First-principles data

compound, case, method, remark, result
the reaction Ru(acac)3* + O* → Ru(CH3C(O)CHC(CH2)O)(acac)2* + OH* on Ru(0001), acac: acetylacetonate, harmonic transition-state theory on optB88-vdW//rev-vdW-DF2, "the same calculation in rev-vdW-DF2 missed its lab check on barriers; close to its periodic image, so may depend on the cell's size; the barrier may be too low, as DFT didn't follow the whole path", log10 of the reverse reaction rate per site in s⁻¹ at unit coverages and 300 °C -4.6
cyclo[CH2CH2CH2CHCH](ads) → cyclo[CH2CH2CHCHCH](ads) + H(ads) on the Si-terminated (111) surface of C54-TiSi2, -, harmonic transition-state theory on RPBE//rev-vdW-DF2, -, log10 of the reverse reaction rate per site in s⁻¹ at unit coverages and 300 °C 7.1; log10 of the reactive uptake coefficient per gas-surface collision at T = 300 °C -15.2
ligand detachment step on Mo(321) (Mo((CH3)3CN)(N(CH3)2)* → (CH3)3CN* + Mo(N(CH3)2)*), -, harmonic transition-state theory on RPBE//rev-vdW-DF2, -, log10 of the reverse reaction rate per site in s⁻¹ at unit coverages and 300 °C 5.6
the reaction MoO2I* → MoO2* + I* on Si-terminated hexagonal MoSi2(10-11), -, harmonic transition-state theory on RPBE//rev-vdW-DF2, "the surface itself rearranges; the barrier may be too low, as DFT didn't follow the whole path", log10 of the reverse reaction rate per site in s⁻¹ at unit coverages and 300 °C 7.5